HSE06 + Boltzmann transport with a constant mean free path run on intermetallic LuPtIn in P-62m, no. 189, r2SCAN-relaxed structure (remark: the same calculation in r2SCAN missed its lab check; so anisotropic that a polycrystal's value can lie far from the mean) finished: Hall carrier concentration nH at 295 K (from the magnitude of the mean RH) = 2.88 ×10²² cm⁻³, μH(295 K) per nm of mean free path = 1.45 cm² V⁻¹ s⁻¹